* earliest transition state on the aqueous HO2⁻ oxidation path of the Si-Ge bond of the SiGe cluster Si(GeH3)(OH)2-GeH3, no further explicit waters, etchant at 1 mol/L, multistep oxidation; at this point: Si-O forms and H transfer: ωB97M-V/SMD//B3LYP-D4 Si-Ge Wiberg bond order (bond to the leaving group) 0.88, intrinsic atomic orbital charge on the central Si 1.19 e, intrinsic atomic orbital charge on the leaving Ge 0.14 e, Si-O Wiberg bond order (forming bond) 0.15
* the second transition state in the aqueous oxidation of the Si-Ge bond of SiH2(GeH3)-GeH3 (a cluster model of SiGe) by H2O2, 2 further explicit waters, etchant at 1 mol/L, multistep oxidation; at this point: Ge-O forms, Si-Ge breaks, O-O breaks and H transfer: ωB97M-V/SMD//B3LYP-D4 Si-Ge Wiberg bond order (bond to the leaving group) 0.75, intrinsic atomic orbital charge on the central Si 0.64 e, intrinsic atomic orbital charge on the leaving Ge 0.17 e
* the second transition state in the aqueous oxidation of the Si-Ge bond of SiF3-Ge(GeH3)3 (a cluster model of SiGe) by H2O2, 3 further explicit waters, etchant at 1 mol/L, multistep oxidation; at this point: Ge-O forms, Si-Ge breaks, O-O breaks and H transfer: ωB97M-V/SMD//B3LYP-D4 Si-Ge Wiberg bond order (bond to the leaving group) 0.64, intrinsic atomic orbital charge on the central Si 1.78 e, intrinsic atomic orbital charge on the leaving Ge -0.16 e
* intermediate in the aqueous oxidation of the Si-Ge bond of Si(GeH3)2(OH)-GeH3 (a cluster model of SiGe) by H2O2 with HF, 3 further explicit waters, etchant at 1 mol/L, its parts already together, multistep oxidation; at this point: adduct: ωB97M-V/SMD//B3LYP-D4 Si-Ge Wiberg bond order (bond to the leaving group) 0.96, intrinsic atomic orbital charge on the central Si 0.56 e, intrinsic atomic orbital charge on the leaving Ge 0.23 e
* INT1 for F⁻-mediated Si–Ge bond cleavage in Si(GeH3)(OH)2–GeH3 (SiGe cluster model) in water, 2 further explicit waters, etchant at 1 mol/L, associative path; at this point: adduct: ωB97M-V/SMD//B3LYP-D4 Si-Ge Wiberg bond order (bond to the leaving group) 0.84, intrinsic atomic orbital charge on the central Si 1.32 e, intrinsic atomic orbital charge on the leaving Ge 0.11 e, Si-F Wiberg bond order (new bond) 0.43
* reaction intermediate for Si–Ge bond cleavage by HF2⁻ in the SiGe cluster model SiH2(GeH3)-GeH3 in aqueous solution, 1 further explicit water, etchant at 1 mol/L, associative path; at this point: adduct: ωB97M-V/SMD//B3LYP-D4 Si-Ge Wiberg bond order (bond to the leaving group) 0.76, intrinsic atomic orbital charge on the central Si 0.60 e, intrinsic atomic orbital charge on the leaving Ge 0.00 e, Si-F Wiberg bond order (new bond) 0.30
* the first intermediate in the aqueous cleavage of the Si-Ge bond of Si(GeH3)(SiH3)(OH)-GeH3 (a cluster model of SiGe) by OH⁻, 3 further explicit waters, etchant at 1 mol/L, associative path; at this point: adduct: ωB97M-V/SMD//B3LYP-D4 Si-Ge Wiberg bond order (bond to the leaving group) 0.63, intrinsic atomic orbital charge on the central Si 0.89 e, intrinsic atomic orbital charge on the leaving Ge -0.06 e